Computed values

When the (110) monoclinic SrLaMgSbO6 surface (Pc) is calculated with r2SCAN, the surface formation energy is 1.48 J m-2. When the (110) surface of defect chalcopyrite ZnGa2Te4 (I-4) is calculated with r2SCAN (remark: may be polar), the surface formation energy is 0.43 J m-2.